- Cd₂Zn₄S₂TeSe₃ [Cm]: PBEsol energy of mixing ΔE_mix (reference states: CdZn₂STe₂ and CdZn₂SSe₂, both in space group P3m1) 4.756 meV atom⁻¹